Calculated properties

Mo (Im-3m), in compression along [110], other stresses relaxed by r2SCAN => distance between the Mo-Mo neighbours that the load stretches most (at 10% compressive strain) 3.268 Å, distance between the Mo-Mo neighbours that the load stretches most (at 11% compressive strain) 3.294 Å, distance between the Mo-Mo neighbours that the load stretches most (at 12% compressive strain) 3.326 Å, distance between the Mo-Mo neighbours that the load stretches most (at 13% compressive strain) 3.361 Å, distance between the Mo-Mo neighbours that the load stretches most (at 14% compressive strain) 3.413 Å